Computed values

With r2SCAN ΔSCF on r2SCAN+rVV10 geometries, we obtain for a surface Ir atom (bonded to 9 Ir, and to C of the adsorbate; 1.0 Å below the adsorbate-free surface's top heavy atom) beside reacted W(CO)6 (split into C4O4W (on Ir and O) and 2 × CO (on Ir)) on (111) surface of iridium with 25% of its fcc hollows occupied by oxygen in a 2×2 superstructure (adsorption density 0.98 nm⁻²) (remark: its lab check passed, but had no case like this; other products may be lower) a binding energy of the Ir 4f7/2 photoemission line (zero at the Fermi level, calibrated using one measured line) of 60.53 eV, an Ir 4f7/2 binding energy shift relative to the substrate peak of -0.28 eV, a ΔBE_initial(Ir 4f7/2) vs. substrate peak of -0.51 eV and a core-hole screening contribution to the Ir 4f7/2 BE shift relative to the substrate signal of 0.23 eV.